{"formula": "Sr2Bi2O2S3", "sg": "C2/m", "case": "Sr on Bi's site, in the growth that favours it most", "xc": "r2SCAN with HSE06 band edges", "formation energy with Fermi level in mid gap [eV]": 0.77}